Calculated properties

crystal; symmetry; case; functional; calculated smallest direct gap [eV]
ordered AlP0.8As0.2; I-4; -3% biaxial strain in (001), no Poisson relaxation; PBE; 1.733
AsSbSTe2; -; two-dimensional (2D) nanosheet, -1% equibiaxial in-plane strain; LDA (VWN); 0.932
ordered In0.4Ga0.2Al0.4Sb; R3m; -; HSEsol; 0.596
Tl2TeCl6; Fm-3m; -; PBE; 2.522